Computed values

* rutile tin dioxide in P4₂/mnm, Sn-site Zn (ZnSn), charge +1, spin 3/2, about Cs symmetry, nucleus: Sn with 6 O at 2.02 to 2.18 Å, 3.7 Å from the atom with the most spin, mean of 2 alike: HSE06 hybrid DFT (remark: a lower, rearranged state exists; the isotropic part lacks core polarization) isotropic ¹¹⁹Sn hyperfine coupling constant A_iso 47.2 MHz, axial component b of the tin-119 hyperfine tensor (A∥ = A_iso + 2b) 2.01 MHz